4H-SiC in P6_3mc, no. 186, Cl on the C site (ClC), 4H polytype, charge 0, spin 1/2, on the hexagonal site of C, about Cs symmetry, nucleus: Si with 4 C at 1.88 to 1.91 Å and 1 Si at 2.64 Å, 2.64 Å from the atom with the most spin, mean of 2 alike
functional: DFT-HSE06
net spin on the atom (in its Voronoi cell): 0.058 electrons
net s spin on the atom (in its PAW sphere): 0.003 electrons
net p spin on the atom (in its PAW sphere): 0.001 electrons
net d spin on the atom (in its PAW sphere): 0.015 electrons